{"compound": "CaScB4", "space_group": "P6/mmm", "method": "GGA-PBEsol", "N(E) within ~0.4 eV of EF [states/eV per atom]": 0.251}
{"compound": "Pb₃S₂Se", "space_group": "Immm", "system": "(0 1 0)-oriented surface, 12.0 Å thick film", "method": "SG4", "calculated minimum vertical band gap [eV]": 1.215}
{"compound": "Sc3Rh4Cu", "space_group": "R-3m", "method": "PET-OMat-S (machine-learned potential)", "volume [A^3/atom]": 15.8}
{"compound": "Au6Cu3Ga2", "space_group": "P-1", "system": "neutral Au vacancy (next to 6 Au, 4 Cu and 2 Ga), 33-atom cell, from the pure elements", "method": "r2SCAN+SOC", "remark": "doubtful: it includes the strain energy of another functional's geometry", "ΔEf [eV]": 0.38}